formula; symmetry; case; functional; result
tetragonal ordered PbSe0.25S0.25Te0.5; P4/mmm; sheared by +4.5% between the [001] and [110] axes; r2SCAN0; theoretical minimum vertical band gap 0.883 eV
GeSb2Se4; -; ultrathin sheet, ΔL/L0 = +2% along the in-plane direction orthogonal to a shortest lattice vector, other dimensions clamped; rev-vdW-DF2; "strain-induced change in total energy 1.974 meV/atom; uniaxial stress (tension positive) 1.553 N/m"